compound  space group  system  experiment  functional  remark  result
rhombohedral moly disulfide  -  In substitutional on Mo  -  DD-RSH-CAM  a charge may not be stable; this method missed its lab check  (2−/3−) charge transition level above the VBM 1.28 eV; (2−/3−) charge transition level below the CBM 0.10 eV
α-aluminum(III) oxide  -  Os substitutional on Al, total magnetization (μB): 3 for q = +2, 2 for q = +1  -  HSE06  -  (2+/1+) charge transition level above the VBM 2.26 eV; (2+/1+) charge transition level below the CBM 5.85 eV
low quartz (silicon(IV) oxide)  -  interstitial C atom, total magnetization (μB): 1 for q = -1, 0 for q = -2  -  DD-r²SCAN  -  (1−/2−) charge transition level above the VBM 8.80 eV; (1−/2−) charge transition level below the CBM 1.78 eV
Cu_Mo defect in a free-standing 2H-MoSe₂ monolayer  -  -  -  rev-vdW-DF2  such values missed their lab check  (1−/2−) charge transition level above the VBM 1.73 eV; (1−/2−) charge transition level below the CBM -0.23 eV; charge-state transition energy E(-1/-2) on the absolute vacuum scale -3.81 eV
Mo substituting for an inner N atom in freestanding single-layer MoSi₂N₄  -  -  -  r²SCAN+rVV10  such values missed their lab check  (1−/2−) charge transition level above the VBM 2.58 eV; (1−/2−) charge transition level below the CBM -0.68 eV; charge-state transition energy E(-1/-2) on the absolute vacuum scale -2.89 eV
indium gallium zinc oxide (InGaZnO₄)  P2/m  Co substitutional on Ga, ordered cations, ground-state configuration in each charge state  -  r2SCAN  not checked against measurements  (0/1−) charge transition level above the VBM 1.55 eV; linear pressure coefficient of ε(0/-1) − E_VBM 6 meV/GPa; d[EC − ε(0/-1)]/dP 13 meV/GPa
CaF2  Fm-3m  N on F's site  -  r²SCAN with HSE06 band edges  the host's gap may be too narrow  (2+/1+) charge transition level above the VBM 2.11 eV; (2+/1+) charge transition level below the CBM 7.33 eV; (1+/0) charge transition level above the VBM 3.18 eV; (1+/0) charge transition level below the CBM 6.26 eV; (0/1−) charge transition level above the VBM 5.67 eV; (0/1−) charge transition level below the CBM 3.77 eV
diamond-cubic Ge  Fd-3m  O on Ge's site, net spin 1 μB at charge -1 and 0 μB at charge -2  -  HISS  it has rearranged away from the named sites; this method missed its lab check  (1−/2−) charge transition level above the VBM 0.78 eV; (1−/2−) charge transition level below the CBM 0.28 eV
zinc-blende SiGe  -  Cu substitutional on Si, ordered alloy, ground-state structure in each charge state  -  HSE06  the spin is unsure; not checked against measurements  (0/1−) charge transition level above the VBM 0.30 eV; linear pressure coefficient of ε(0/-1) − E_VBM -10 meV/GPa; d[EC − ε(0/-1)]/dP -7 meV/GPa
alpha-GeSe  Pnma  B on Ge's site  -  DD-RSH-CAM  this method missed its lab check  (1+/1−) charge transition level above the VBM 0.92 eV; (1+/1−) charge transition level below the CBM 0.37 eV
free-standing 1T-PtSe₂ ML with O₂ in place of one Se atom  -  -  -  r²SCAN+rVV10  the same atoms are lower as another defect; such values missed their lab check  (0/1−) charge transition level above the VBM 1.86 eV; (0/1−) charge transition level below the CBM -0.28 eV; charge-state transition energy E(0/-1) on the absolute vacuum scale -4.09 eV
ruthenium interstitial in amorphous Y₂Si₂O₇  -  mean over the most stable site of each cell  -  r2SCAN  not checked against measurements; a learned potential made the glass  (4+/3+) charge transition level above the VBM 0.74 eV; (3+/2+) charge transition level above the VBM 1.45 eV; (2+/1+) charge transition level above the VBM 2.51 eV; (1+/0) charge transition level above the VBM 2.99 eV; (0/1−) charge transition level above the VBM 3.23 eV
4H-SiC  P63mc  Fe on C's site, on the 2a site with 4 Si neighbours at a mean 1.89 Å  -  r²SCAN with HSE06 band edges  less sure for a partly filled d or f shell; a charge may not be stable; the host's gap may be too narrow; this method missed its lab check  (0/2−) charge transition level above the VBM 3.06 eV; (0/2−) charge transition level below the CBM 0.08 eV
α-trisilicon tetranitride  P31c  interstitial Au atom  -  r²SCAN with HSE06 band edges  a lower state may be missing; spin-orbit coupling matters here, and is left out; less sure for a partly filled d or f shell; the host's gap may be too narrow  (1+/0) charge transition level above the VBM 3.56 eV; (1+/0) charge transition level below the CBM 2.57 eV; (0/1−) charge transition level above the VBM 3.87 eV; (0/1−) charge transition level below the CBM 2.26 eV
Zr_S in free-standing monolayer 1T-ZrS₂  -  -  -  dielectric-dependent range-separated hybrid r²SCAN  the same atoms are lower as another defect; such values missed their lab check  (1+/0) charge transition level above the VBM 2.16 eV; (1+/0) charge transition level below the CBM 0.69 eV; charge-state transition energy E(+1/0) on the absolute vacuum scale -5.34 eV; (0/1−) charge transition level above the VBM 2.32 eV; (0/1−) charge transition level below the CBM 0.54 eV; charge-state transition energy E(0/-1) on the absolute vacuum scale -5.19 eV
vacancy of W beside O on Se's site in free-standing monolayer 2H-WSe2  -  -  -  HSE06  a charge is only barely stable; such values missed their lab check  (1+/0) charge transition level above the VBM 0.06 eV; (1+/0) charge transition level below the CBM 2.02 eV; charge-state transition energy E(+1/0) on the absolute vacuum scale -5.42 eV; (1−/2−) charge transition level above the VBM 2.03 eV; (1−/2−) charge transition level below the CBM 0.04 eV; charge-state transition energy E(-1/-2) on the absolute vacuum scale -3.44 eV
cubic aluminum monophosphide  -  Sb substitutional on Al  -  DD-RSH-CAM  -  (2+/1+) charge transition level above the VBM 1.41 eV; (2+/1+) charge transition level below the CBM 1.08 eV; (1+/0) charge transition level above the VBM 1.81 eV; (1+/0) charge transition level below the CBM 0.68 eV
an extra Ru atom in hydrogenated amorphous silicon nitride (SiN:H) with 20% H  -  mean over cells' lowest sites  -  r2SCAN  not checked against measurements; the glass is a bond-switching model  (2+/1+) charge transition level above the VBM 0.83 eV; (1+/0) charge transition level above the VBM 1.25 eV; (0/1−) charge transition level above the VBM 2.44 eV
Si2ON2  Cmc21  C on N's site  -  r²SCAN with HSE06 band edges  the host's gap may be too narrow; this method missed its lab check  (0/1−) charge transition level above the VBM 2.80 eV; (0/1−) charge transition level below the CBM 3.82 eV
elemental silicon (Si)  -  Tl on a lattice site, most stable configuration of each charge state  Si (Fd-3m): defect level above the valence band = 0.23 eV (for Tl, acceptor)  HSE06  -  (0/1−) charge transition level above the VBM 0.20 eV; linear pressure coefficient of ε(0/-1) − E_VBM -3 meV/GPa; d[EC − ε(0/-1)]/dP -14 meV/GPa
interstitial of Se within the atomic layer of free-standing single-layer GaSe  -  -  -  r²SCAN+rVV10  such values missed their lab check  (2+/1+) charge transition level above the VBM -0.66 eV; (2+/1+) charge transition level below the CBM 3.25 eV; charge-state transition energy E(+2/+1) on the absolute vacuum scale -6.75 eV; (1+/0) charge transition level above the VBM -0.23 eV; (1+/0) charge transition level below the CBM 2.82 eV; charge-state transition energy E(+1/0) on the absolute vacuum scale -6.31 eV
hafnium zirconate (HfZrO₄)  P2₁  Cu substitutional on Hf, atomically ordered alloy  -  HSE06  less sure for a partly filled d or f shell; the carriers may be the host's own; a charge may not be stable; the host's gap may be too narrow; this method missed its lab check  (3+/1+) charge transition level above the VBM 0.68 eV; (3+/1+) charge transition level below the CBM 5.07 eV
interstitial O in amorphous In-Zn oxide (In:Zn = 2:1)  -  at a site where it rests at charge 0 as a peroxide ion, with O bonded to In at 2.22 Å, In at 2.25 Å, and O bonded to In at 2.22 Å, In at 2.31 Å, Zn at 2.40 Å  -  r2SCAN  a learned potential made the glass; not checked against measurements, and a related check on crystals missed; one site in one model  (0/2−) charge transition level above the VBM 0.57 eV
monoclinic gallium sesquioxide  -  complex formed by an interstitial H atom and a native O interstitial, most stable configuration of each charge state  -  DD-r²SCAN  the pair may not be bound; not checked against measurements  (2+/1+) charge transition level above the VBM 1.51 eV; linear pressure coefficient of ε(+2/+1) − E_VBM -8 meV/GPa; d[EC − ε(+2/+1)]/dP 53 meV/GPa
monoclinic HfO2  P21/c  C on O's site next to Mg on Hf's site, in its lowest form at each charge  -  DD-r²SCAN  its two charges lie on unlike sites or axes; not checked against measurements  (1+/0) charge transition level above the VBM 3.89 eV; linear pressure coefficient of ε(+1/0) − E_VBM 24 meV/GPa; d[EC − ε(+1/0)]/dP -16 meV/GPa
single lithium atom adsorbed on a suspended InSe monolayer  -  -  -  dielectric-dependent range-separated hybrid r²SCAN  depends on the cell's size; such values missed their lab check  (0/1−) charge transition level above the VBM 2.94 eV; (0/1−) charge transition level below the CBM 0.24 eV; charge-state transition energy E(0/-1) on the absolute vacuum scale -4.01 eV
gallium mononitride (GaN)  -  Ni substitutional on Ga, total magnetization (μB): 3 for q = 0, 2 for q = -1  -  r2SCAN  this method missed its lab check  (0/1−) charge transition level above the VBM 1.51 eV; (0/1−) charge transition level below the CBM 0.86 eV
B-ditantalum pentoxide  C2/c  interstitial Pd atom  -  G₀W₀@r²SCAN + r²SCAN relaxation energies  a lower state may be missing; less sure for a partly filled d or f shell; a charge may not be stable; the host's gap is unsure; not converged with the cell's size; not checked against measurements  (1+/0) charge transition level above the VBM 2.85 eV
added Co atom in a-SiCN:H (H content 39 at.%)  -  mean over the most stable site of each cell  -  DD-PBE0 on r²SCAN geometries  not checked against measurements; the glass is a bond-switching model; an electronic state is unsure; this method may prefer other sites  (0/1−) charge transition level above the VBM 4.10 eV
wurtzite beryllium monoxide  -  As substitutional on O  -  HSE06  an unsure finite-size correction; the host's gap may be too narrow; not checked against measurements  (5+/3+) charge transition level above the VBM 2.18 eV; (5+/3+) charge transition level below the CBM 7.38 eV
S_Se in free-standing monolayer 1T-SnSe₂  -  -  -  r²SCAN+rVV10  such values missed their lab check  (2+/0) charge transition level above the VBM -0.44 eV; (2+/0) charge transition level below the CBM 1.55 eV; charge-state transition energy E(+2/0) on the absolute vacuum scale -6.78 eV
Pb2ZrTiO6  R3m  Mo on Ti's site  -  G₀W₀@r²SCAN + r²SCAN relaxation energies  less sure for a partly filled d or f shell; the host's gap is unsure; not converged with the cell's size; not checked against measurements  (2+/1+) charge transition level above the VBM 2.50 eV